* Sc-Au compound Sc3Au in #62: DFT-r2SCAN absorption of a small sphere in water (400 to 700 nm) 18 μm²/μm³, absorption of a small sphere in water (700 to 1350 nm) 4.7 μm²/μm³
* Ca3RhGe3 in Cmcm: DFT-r2SCAN electrons per atom (filled shells, Rh 4d) 8.5, band centre from the Fermi level (filled shells, Rh 4d) -2.20 eV, electrons per atom (filled shells, Ge 4s) 1.5, band centre from the Fermi level (filled shells, Ge 4s) -8.42 eV, electrons per atom (filled shells, Ge 4p) 3.5, band centre from the Fermi level (filled shells, Ge 4p) -2.33 eV
* Pd-Pt-Bi compound Pd9PtBi2 in #123: DFT-r2SCAN electrons per atom (filled shells, Pd 4d) 9.3, band centre from the Fermi level (filled shells, Pd 4d) -2.54 eV, electrons per atom (filled shells, Pt 5d) 9.0, band centre from the Fermi level (filled shells, Pt 5d) -2.40 eV, electrons per atom (filled shells, Bi 6s) 1.7, band centre from the Fermi level (filled shells, Bi 6s) -11.28 eV
* Zr-Ta-Ni compound Zr2TaNi in #123: DFT-r2SCAN interband ε2 (3 eV) 13, interband ε2 (5 eV) 10